Simulation summary

orthorhombic Ga2InSc3N6 [Pmmm], in the unit cell of Sc3InAl2N6; hybrid DFT (HSE06); nearest-neighbor distance averaged over all atoms 2.155 angstrom; Ga-site bond length averaged over the 6 nearest neighbours 2.161 angstrom
tetragonal CuKCs4O2Te [P4/mmm], in the unit cell of Cs4KCuO2Se; DFT (r2SCAN); nearest-neighbor distance averaged over all atoms 2.632 angstrom; Te-site bond length averaged over the 12 nearest neighbours 3.945 angstrom